Calculated properties

r2SCAN meta-GGA gives the (100) face of tetragonal MoO4Ta (space group I41md, No. 109) a non-dissociative H2 adsorption energy with the r2SCAN functional of -0.45 eV.